DFT results

## MgTi4InN2 [P-6m2, no. 187]
DFT-r2SCAN results
elastic shear modulus: 88.2 GPa
tensile modulus: 214 GPa
Poisson ratio: 0.21
calculated density: 5.13 g/cm3
bulk modulus: 125 GPa
elastic anisotropy index Aᵁ: 0.06

## Ni9CuSn2 [P4/mmm, no. 123]
DFT-r2SCAN results
elastic shear modulus: 77.2 GPa
tensile modulus: 204 GPa
Poisson ratio: 0.32
calculated density: 9.59 g/cm3
bulk modulus: 190 GPa
elastic anisotropy index Aᵁ: 0.93

## Ba2AgAl3 [Cm, no. 8]
DFT-r2SCAN results
elastic shear modulus: 14.5 GPa
tensile modulus: 38.0 GPa
Poisson ratio: 0.31
calculated density: 4.38 g/cm3
bulk modulus: 32.8 GPa
elastic anisotropy index Aᵁ: 3.2

## C12H8Br2O [Ccc2]
r²SCAN+rVV10 results
elastic shear modulus: 4.4 GPa
tensile modulus: 11.5 GPa
Poisson ratio: 0.31
calculated density: 2.01 g/cm3
bulk modulus: 10.1 GPa
elastic anisotropy index Aᵁ: 1.2

## SrCuAl3 [I4mm, no. 107]
DFT-r2SCAN results
elastic shear modulus: 45.9 GPa
tensile modulus: 112 GPa
Poisson ratio: 0.22
calculated density: 3.81 g/cm3
bulk modulus: 67.5 GPa
elastic anisotropy index Aᵁ: 0.47

## BaSnV2O8 [C2/m, no. 12]
DFT-r2SCAN results
elastic shear modulus: 29.6 GPa
tensile modulus: 74.6 GPa
Poisson ratio: 0.26
calculated density: 4.24 g/cm3
bulk modulus: 41.6 GPa
elastic anisotropy index Aᵁ: 1.4

## Sc2GaSb [Cmcm, no. 63]
DFT-r2SCAN results
elastic shear modulus: 43.8 GPa
tensile modulus: 109 GPa
Poisson ratio: 0.24
calculated density: 5.12 g/cm3
bulk modulus: 71.0 GPa
elastic anisotropy index Aᵁ: 0.78

## MgHfN2 [R-3m, no. 166]
DFT-r2SCAN results
elastic shear modulus: 144 GPa
tensile modulus: 347 GPa
Poisson ratio: 0.21
calculated density: 8.54 g/cm3
bulk modulus: 195 GPa
elastic anisotropy index Aᵁ: 0.68